Calculated properties

The boron-beryllium pair (B_Ga–Be_Ga) in GaN (charge 0, spin 1/2, about Cs symmetry, nucleus: N with 1 B at 1.67 Å and 3 Ga at 1.98 to 2.00 Å, 2.51 Å from the atom with the most spin) was studied in HSE06 hybrid DFT, where its isotropic hyperfine parameter A_iso of ¹⁴N equals 17.2 MHz, its dipolar hyperfine coupling T of ¹⁴N (A∥ = A_iso + 2T) equals 4.57 MHz, its e²Qq/h (¹⁴N) equals 1.05 MHz, its asymmetry parameter of the electric-field-gradient (EFG) tensor equals 0.40, its ∫(ρ↑ − ρ↓) dV over the atom's Voronoi cell equals 0.086 electrons and its atomic s spin population ρ_s (PAW sphere) equals 0.007 electrons.